Calculated properties

When GaLi2H5 (space group I41/amd) is calculated with r²SCAN, the formation energy is -0.21 eV/atom.
We ran r²SCAN on MnHfAs2 (space group P-3m1) and found that its interband ε2 (0.5 eV) is 50, its interband ε2 (0.75 eV) is 39, its interband ε2 (1 eV) is 34, its interband ε2 (1.25 eV) is 27, its interband ε2 (1.5 eV) is 23 and its interband ε2 (2 eV) is 16.